First-principles data

r2SCAN+SOC gives tetragonal Nb$_2$Co$_2$GaSb (space group I$\bar{4}$2d, #122) (remark: The undoped crystal's own electrons and holes change the coefficient by 10 μV/K or more up to 10¹⁹ per cm³ at 900 K, and the second set's often at heavier doping and lower temperature too. Those values hang on the gap, and on giving electrons and holes the same relaxation time. HSE06 gives these bands a gap of 1.22 eV) an intrinsic carrier concentration n$_i$ at T = 600 K of 1.2e+16 cm^-3 and an intrinsic carrier concentration n$_i$ at T = 900 K of 8.6e+17 cm^-3.
r²SCAN predicts that hexagonal MnRhP (space group P$\bar{6}$2m, #189) has a Mn RMS displacement per axis at 0 K of 0.045 Å, a Rh RMS displacement per axis at 0 K of 0.036 Å and a P RMS displacement per axis at 0 K of 0.046 Å.